An In atom (bonded to 6 O; 3.90 Å from the defect) at an O vacancy holding one H (charge -1; as H on metal; the missing O was bonded to 2 In and 2 Zn; nearest metals Zn at 2.1 Å, Zn at 2.2 Å, In at 2.5 Å, In at 2.5 Å and In at 3.2 Å) in indium zinc oxide (amorphous, 2 In per 1 Zn) was studied in r2SCAN meta-GGA (remark: such values missed their lab check, which had only other elements; a learned potential made the glass; the structure isn't a minimum in HSE06; it may ionize in a larger cell; metals trap two of the electrons, and in HSE06 such forms are almost never as stable as charge +1; includes a lasting rearrangement of the glass), where its quadrupole coupling C_Q of ¹¹⁵In equals 185 MHz and its field-gradient asymmetry η equals 0.47.

An In atom (bonded to 5 O; 3.70 Å from the defect) at an O vacancy holding one H (charge +1; as H on metal; the missing O was bonded to 2 In and 2 Zn; nearest metals Zn at 1.9 Å, Zn at 1.9 Å, In at 2.1 Å, In at 2.5 Å and Zn at 3.7 Å) in In-Ga-Zn oxide (amorphous, 3:1:1 metal atomic ratio) was studied in HSE06 on r2SCAN geometries (remark: such values missed their lab check, which had only other elements; a learned potential made the glass), where its quadrupole coupling C_Q of ¹¹⁵In equals 138 MHz.

Within r2SCAN meta-GGA, an In atom (with a share of the trapped electrons; neighbours O at 2.22, 2.27, 2.29 and 2.58 Å; H at 2.02 Å; nearest metal Zn at 2.79 Å; 1.53 Å from the defect) at an O vacancy with one H 2.3 Å away (charge -1; as H on metal; the missing O was bonded to 1 In and 3 Zn; the metals nearest to the vacant site are In at 1.5 Å, Zn at 1.7 Å, Zn at 1.9 Å, Zn at 2.4 Å and Zn at 3.4 Å) in amorphous In-Zn oxide (In:Zn = 1:1) (remark: such values missed their lab check, which had only other elements; a learned potential made the glass; it may ionize in a larger cell; metals trap two of the electrons, and in HSE06 such forms are almost never as stable as charge +1) is found to have a quadrupole coupling C_Q of ¹¹⁵In of 201 MHz and a field-gradient asymmetry η of 0.53.

An In atom (bonded to 6 O; 2.58 Å from the defect) at interstitial H (charge -1; as a hydroxyl; nearest metals Zn at 2.4 Å, In at 2.6 Å, In at 2.9 Å, In at 3.0 Å and In at 3.0 Å) in amorphous In-Zn oxide (In:Zn = 5:1) was studied in LAK on r2SCAN geometries (remark: such values missed their lab check, which had only other elements; a learned potential made the glass; the structure isn't a minimum in HSE06; it may ionize in a larger cell; metals trap two of the electrons, and in HSE06 such forms are almost never as stable as charge +1; includes a lasting rearrangement of the glass), where its quadrupole coupling C_Q of ¹¹⁵In equals 191 MHz.

Within HSE06 on r2SCAN geometries, an In atom (bonded to 5 O; 3.59 Å from the defect) at an O vacancy with one H 2.6 Å away (charge -1; as H on metal; the missing O was bonded to 3 In and 1 Zn; the metals nearest to the vacant site are In at 1.8 Å, Zn at 2.3 Å, In at 2.3 Å, In at 2.6 Å and Zn at 2.8 Å) in In-Ga-Zn oxide (amorphous, 2:1:3 metal atomic ratio) (remark: such values missed their lab check, which had only other elements; a learned potential made the glass; it may ionize in a larger cell; metals trap two of the electrons, and in HSE06 such forms are almost never as stable as charge +1) is found to have a quadrupole coupling C_Q of ¹¹⁵In of 236 MHz.

Within LAK on r2SCAN geometries, an In atom (with a share of the trapped electrons; neighbours O at 2.08, 2.13, 2.16 and 2.19 Å; nearest metal In at 2.90 Å; 4.51 Å from the defect) at interstitial H (charge -1; as a hydroxyl; nearest metals Ga at 2.4 Å, In at 2.5 Å, In at 2.8 Å, In at 3.0 Å and In at 3.6 Å) in amorphous In-Ga-Zn oxide (In:Ga:Zn = 3:2:1) (remark: such values missed their lab check, which had only other elements; a learned potential made the glass; it may ionize in a larger cell; metals trap two of the electrons, and in HSE06 such forms are almost never as stable as charge +1) is found to have a quadrupole coupling C_Q of ¹¹⁵In of 117 MHz and a field-gradient asymmetry η of 0.48.

Within HSE06 on r2SCAN geometries, an In atom (bonded to 6 O; 2.61 Å from the defect) at interstitial H (charge -1; as a hydroxyl; nearest metals In at 2.6 Å, In at 2.6 Å, In at 2.9 Å, In at 3.2 Å and In at 3.5 Å) in indium gallium oxide (amorphous, 3 In per 1 Ga) (remark: such values missed their lab check, which had only other elements; a learned potential made the glass; metals trap two of the electrons, and in HSE06 such forms are almost never as stable as charge +1) is found to have a quadrupole coupling C_Q of ¹¹⁵In of 269 MHz.

Within HSE06 on r2SCAN geometries, an In atom (bonded to 5 O; 2.89 Å from the defect) at interstitial H (charge -1; as a hydroxyl; nearest metals Ga at 2.4 Å, Ga at 2.5 Å, Ga at 2.8 Å, In at 2.9 Å and In at 3.2 Å) in amorphous In-Ga oxide (In:Ga = 1:2) (remark: such values missed their lab check, which had only other elements; a learned potential made the glass; metals trap two of the electrons, and in HSE06 such forms are almost never as stable as charge +1; includes a lasting rearrangement of the glass) is found to have a quadrupole coupling C_Q of ¹¹⁵In of 158 MHz.

Within HSE06 on r2SCAN geometries, an In atom (bonded to 5 O; 3.41 Å from the defect) at interstitial H (charge -1; as a hydroxyl; nearest metals Zn at 2.4 Å, Ga at 2.5 Å, Zn at 2.6 Å, Ga at 2.6 Å and In at 3.1 Å) in amorphous In-Ga-Zn oxide (In:Ga:Zn = 1:4:1) (remark: such values missed their lab check, which had only other elements; a learned potential made the glass; metals trap two of the electrons, and in HSE06 such forms are almost never as stable as charge +1; includes a lasting rearrangement of the glass) is found to have a quadrupole coupling C_Q of ¹¹⁵In of -210 MHz.

Within LAK on r2SCAN geometries, an In atom (bonded to 5 O; 2.74 Å from the defect) at an O vacancy (charge 0; the missing O was bonded to 2 In and 1 Ga; nearest metals In at 1.5 Å, Ga at 1.7 Å, Zn at 2.5 Å, In at 2.7 Å and Ga at 3.0 Å) in a-InGaZnO4 (low density, 4.75 g/cc) (remark: such values missed their lab check, which had only other elements; a learned potential made the glass; includes a lasting rearrangement of the glass) is found to have a quadrupole coupling C_Q of ¹¹⁵In of 383 MHz.

Within HSE06 on r2SCAN geometries, an In atom (bonded to 5 O; 2.73 Å from the defect) at interstitial H (charge +1; as a hydroxyl; nearest metals Zn at 2.4 Å, Zn at 2.5 Å, Zn at 2.5 Å, Zn at 2.6 Å and In at 2.7 Å) in indium zinc oxide (amorphous, 1 In per 5 Zn) (remark: such values missed their lab check, which had only other elements; a learned potential made the glass) is found to have a quadrupole coupling C_Q of ¹¹⁵In of 120 MHz.

Within HSE06 on r2SCAN geometries, an In atom (bonded to 5 O; to 4 O without the defect; 3.90 Å from the defect) at an O vacancy (charge 0; the missing O was bonded to 2 Ga and 1 Zn; nearest metals Ga at 0.9 Å, Ga at 2.0 Å, Zn at 2.2 Å, Zn at 2.9 Å and Ga at 3.2 Å) in In-Ga-Zn oxide (amorphous, 2:3:1 metal atomic ratio) (remark: such values missed their lab check, which had only other elements; a learned potential made the glass; includes a lasting rearrangement of the glass) is found to have a quadrupole coupling C_Q of ¹¹⁵In of -288 MHz.